Computed values

r2SCAN meta-GGA predicts that monoclinic scandium vanadate (ScVO4) in P2/c, #13 has a second-order elastic constant C44 of 46.4 GPa, a second-order elastic constant C55 of 81.7 GPa, a second-order elastic constant C66 of 26.8 GPa, a second-order elastic constant C15 of 14.4 GPa, a second-order elastic constant C25 of -36.9 GPa and a second-order elastic constant C35 of -12.6 GPa.